First-principles data

amorphous SiO$_2$ surface at a coverage of 4.1 OH per nm², Cl atom (in Cl3Mo; bonded to Mo; accepting an H bond from O; one of 3 alike) of the adsorbed product of the step O-H* + O-MoCl4* → (O)2MoCl3* + HCl (earlier: MoCl5 binds at O-H and loses Cl as HCl), surface coverage 0.69 nm⁻² / HSE06 ΔSCF on r²SCAN+rVV10 geometries (remark: not checked against measurements; one small patch, and a learned potential made the glass; the surface is metastable, as it has a lower form; the product may have lower forms) / ΔBE(Cl 2p3/2) vs. Cl bonded to H in HCl(g) -2.43 eV